1. clean (110) surface of GaAs, surface Ga atom (bonded to 3 As, and to As of the adsorbate; 0.5 Å below the adsorbate-free surface's top heavy atom) beside intact adsorbed AsH3, θ = 0.74 nm⁻²: r2SCAN+rVV10 distance from Ga to its nearest bonded As neighbour 2.43 Å, maximum Ga–As bond length 2.45 Å, distance from surface Ga to the bonded As atom of the adsorbate 2.63 Å